Computed values

Mg4CdBeS3Te3 (Cm); PBEsol; mean electron mass: 0.22 m_e
BaSrCa₂Sb₂O (Imm2, orthorhombic); r2SCAN; mean electron mass: 0.23 m_e
NbCoPb (F-43m); r2SCAN; mean electron mass: 1.33 m_e
magnesium orthogermanate (Mg₂GeO₄) (Pbam, orthorhombic); HISS; mean electron mass: 0.36 m_e
CsIBr (Cm); WC (remark: doubtful); mean electron mass: 1.00 m_e
WSTe (R3m, rhombohedral), 2D sheet, 4-layer; r2SCAN+rVV10+SOC; mean electron mass: 0.59 m_e
InGaS₂ (C2/c, monoclinic); r2SCAN+SOC; mean electron mass: 0.30 m_e
Cu₂Ga₆AsP₃Te₄ (Fmm2, orthorhombic); PBEsol (remark: doubtful: the gap is so narrow that the bands may be inverted); mean electron mass: 0.17 m_e
SrPb₂Zr₃F₁₈ (Immm, orthorhombic); PBEsol (remark: doubtful); mean electron mass: 1.91 m_e
Sr₂CaIn₂As₄ (C2/m, monoclinic); r2SCAN; mean electron mass: 0.25 m_e
Rb₂LiCrI₆ (P3̄m1, trigonal); TASK (remark: doubtful); mean electron mass: 1.30 m_e
Cs₂KIrF₆ (Fm3̄m, cubic); optPBE-vdW; mean electron mass: 1.71 m_e
In₃Ga₂P₄Sb (Cm, monoclinic); r2SCAN+D3(BJ)-ATM; mean electron mass: 0.07 m_e
Sn₂InSbTe₅ (Cmc2₁, orthorhombic); r2SCAN+rVV10; mean electron mass: 0.26 m_e
Rb₂LiAs (Cmcm, orthorhombic); rMS-RPBEl; mean electron mass: 0.21 m_e
BaPbCa2SbBiS (I4mm); r2SCAN; mean electron mass: 0.33 m_e
Al₃PAsSb (C222₁, orthorhombic); LDA (remark: doubtful); mean electron mass: 0.30 m_e
YInSe₃ (P2₁/m, monoclinic); PBEsol; mean electron mass: 0.22 m_e
CsK3Ta3BiO12 (R-3m); PBEsol (remark: doubtful); mean electron mass: 0.26 m_e
PbBiAsO₅ (P1̄, triclinic); r2SCAN+rVV10; mean electron mass: 0.57 m_e
LuScS₂Br₂ (Pmm2, orthorhombic), 2D sheet, 1 layer thick; r2SCAN; mean electron mass: 0.98 m_e
ZnMoN₂ (P6₃/mmc, hexagonal); HISS; mean electron mass: 0.51 m_e
Li₂RaGeTe₃Se (Cm, monoclinic); PBEsol; mean electron mass: 0.32 m_e
Al₃B₅N₅P₃ (Cm, monoclinic); r2SCAN+D3(BJ); mean electron mass: 0.89 m_e
ScSiSe₃ (R3̄, rhombohedral), 2D sheet, 2-layer; HSE06+D3(BJ); mean electron mass: 0.49 m_e
Ba₃La₃YO₉ (R3, rhombohedral); mBEEF; mean electron mass: 0.73 m_e
K₂Au₄AsPSe₈ (P222, orthorhombic); r2SCAN+D3(BJ) (remark: doubtful); mean electron mass: 0.87 m_e
NaAlSn₂O₆ (R3, rhombohedral); TASK; mean electron mass: 0.35 m_e
MgHgZn₂Se₂S₂ (Cm, monoclinic); PBEsol; mean electron mass: 0.11 m_e
Cu₂ZnSiO₄ (C2/m, monoclinic); HSE06; mean electron mass: 0.52 m_e
LaBi₂Sn₃O₆Br₃ (Cm, monoclinic); r2SCAN; mean electron mass: 0.55 m_e
BiSbSe₃ (Pmn2₁, orthorhombic), 2D sheet, 2-layer; HSE06+D3(BJ); mean electron mass: 0.19 m_e